DFT results

| Compound | Symmetry | Method | Remark | Formation energy [eV per atom] |
|---|---|---|---|---|
| TiZrBa₂O₆ | No. 123 | DFT (PBEsol) | doubtful: it includes the strain energy of another functional's geometry | -3.32 |